* SiO$_2$ (100) (I-42d) grown on cubic TiNiSn (110): r2SCAN+rVV10 with HSE06 band edges VBO (SiO$_2$ relative to TiNiSn) -4.23 eV, CBO (SiO$_2$ relative to TiNiSn) 3.00 eV
* tetragonal SnO (001) grown on monoclinic CaAl$_4$O$_7$ (110): r2SCAN+rVV10 with HSE06 band edges VBO (SnO relative to CaAl$_4$O$_7$) 2.65 eV, CBO (SnO relative to CaAl$_4$O$_7$) -2.98 eV
* cubic BAs (110) grown on orthorhombic PbO (100): r2SCAN+rVV10 with HSE06 band edges VBO (BAs relative to PbO) 0.34 eV, CBO (BAs relative to PbO) -0.80 eV
* P42/nmc ZrO2(100) on P-4m2 AlInAs2(100) [zincblende (110)]: r2SCAN+rVV10 with HSE06 band edges VBO (ZrO$_2$ relative to AlInAs$_2$) -3.99 eV, CBO (ZrO$_2$ relative to AlInAs$_2$) 0.30 eV
* trigonal SrMg$_2$Sb$_2$ (0001) grown on triclinic HfZrO$_4$ (110) [baddeleyite (110)]: r2SCAN+rVV10 with HSE06 band edges VBO (SrMg$_2$Sb$_2$ relative to HfZrO$_4$) 3.86 eV, CBO (SrMg$_2$Sb$_2$ relative to HfZrO$_4$) -0.21 eV
* orthorhombic Ag$_3$PS$_4$ (010) grown on tetragonal RbN$_3$ (100): r2SCAN+rVV10 with HSE06 band edges VBO (Ag$_3$PS$_4$ relative to RbN$_3$) 1.24 eV, CBO (Ag$_3$PS$_4$ relative to RbN$_3$) -2.02 eV
* P4/nmm BaHBr(001) on P-3m1 BaMg2P2(0001): r2SCAN+rVV10 with HSE06 band edges VBO (BaHBr relative to BaMg$_2$P$_2$) -2.06 eV, CBO (BaHBr relative to BaMg$_2$P$_2$) 0.26 eV
* tetragonal AlInP$_2$ (100) [zincblende (110)] grown on rhombohedral CaGa$_2$As$_2$ (11-20): r2SCAN+rVV10 with HSE06 band edges VBO (AlInP$_2$ relative to CaGa$_2$As$_2$) -1.77 eV, CBO (AlInP$_2$ relative to CaGa$_2$As$_2$) 0.01 eV
* Fm-3m MgS(100) on Cmce LaOS(110): r2SCAN+rVV10 with HSE06 band edges VBO (MgS relative to LaOS) -1.53 eV, CBO (MgS relative to LaOS) -0.21 eV
* cubic GaP (110) grown on orthorhombic BaSiO$_3$ (001): r2SCAN+rVV10 with HSE06 band edges VBO (GaP relative to BaSiO$_3$) 3.33 eV, CBO (GaP relative to BaSiO$_3$) -0.92 eV
* R-3m Sr3V2O8(0001) on R-3c Ga2O3(01-12): r2SCAN+rVV10 with HSE06 band edges VBO (Sr$_3$V$_2$O$_8$ relative to Ga$_2$O$_3$) -0.32 eV, CBO (Sr$_3$V$_2$O$_8$ relative to Ga$_2$O$_3$) 0.28 eV
* F-43m GaAs(110) on F-43m CdS(110): r2SCAN+rVV10 with HSE06 band edges VBO (GaAs relative to CdS) 1.39 eV
* tetragonal Ca$_4$As$_2$O (001) grown on cubic HfPdSn (100): r2SCAN+rVV10 with HSE06 band edges VBO (Ca$_4$As$_2$O relative to HfPdSn) -1.39 eV, CBO (Ca$_4$As$_2$O relative to HfPdSn) -0.11 eV
* rhombohedral ScBO$_3$ (10-11) grown on orthorhombic CsCuO (100): r2SCAN+rVV10 with HSE06 band edges VBO (ScBO$_3$ relative to CsCuO) -4.08 eV, CBO (ScBO$_3$ relative to CsCuO) 0.05 eV
* P-4m2 InGaAs2(001) [zincblende (100)] on C2/m BiS2(10-1): r2SCAN+rVV10 with HSE06 band edges VBO (InGaAs$_2$ relative to BiS$_2$) 0.79 eV
* orthorhombic Sc$_2$S$_3$ (001) grown on SiC (110) (F-43m): r2SCAN+rVV10 with HSE06 band edges VBO (Sc$_2$S$_3$ relative to SiC) -0.34 eV, CBO (Sc$_2$S$_3$ relative to SiC) -0.64 eV
* trigonal Te (10-10) grown on trigonal CaO$_2$H$_2$ (0001): r2SCAN+rVV10 with HSE06 band edges VBO (Te relative to CaO$_2$H$_2$) 1.71 eV, CBO (Te relative to CaO$_2$H$_2$) -4.02 eV
* tetragonal CuAlSe$_2$ (101) grown on tetragonal CuInS$_2$ (101): r2SCAN+rVV10 (remark: not checked against measurements) VBO (CuAlSe$_2$ relative to CuInS$_2$) -0.02 eV, CBO (CuAlSe$_2$ relative to CuInS$_2$) 1.15 eV
* cubic CsBr (110) grown on tetragonal SrAu$_2$O$_4$ (100): r2SCAN+rVV10 with HSE06 band edges VBO (CsBr relative to SrAu$_2$O$_4$) 0.05 eV, CBO (CsBr relative to SrAu$_2$O$_4$) 2.49 eV
* tetragonal CuInS$_2$ (110) grown on cubic BeTe (110): r2SCAN+rVV10 with dielectric-dependent hybrid r2SCAN band edges VBO (CuInS$_2$ relative to BeTe) -0.18 eV
* rhombohedral KDyS$_2$ (0001) grown on rhombohedral Ba$_2$NF (0001): r2SCAN+rVV10 with HSE06 band edges (remark: 4f levels left out) VBO (KDyS$_2$ relative to Ba$_2$NF) 0.79 eV, CBO (KDyS$_2$ relative to Ba$_2$NF) 2.11 eV
* tetragonal MgF$_2$ (100) grown on orthorhombic CaSc$_2$O$_4$ (001): r2SCAN+rVV10 with HSE06 band edges VBO (MgF$_2$ relative to CaSc$_2$O$_4$) -3.47 eV, CBO (MgF$_2$ relative to CaSc$_2$O$_4$) 0.97 eV
* cubic BP (110) grown on cubic GaAs (110): r2SCAN+rVV10 with HSE06 band edges VBO (BP relative to GaAs) -0.15 eV, CBO (BP relative to GaAs) 0.49 eV
* trigonal ZrS$_2$ (0001) grown on tetragonal Zr$_3$GeO$_8$ (101): r2SCAN+rVV10 with HSE06 band edges VBO (ZrS$_2$ relative to Zr$_3$GeO$_8$) 0.95 eV, CBO (ZrS$_2$ relative to Zr$_3$GeO$_8$) -3.09 eV